Simulation summary

β-trisilicon tetranitride, C_Si–O_i pair, charge -2, atom: O with 1 C at 1.23 Å, part of the defect; r2SCAN; O Bader charge q (ground state) -1.25 e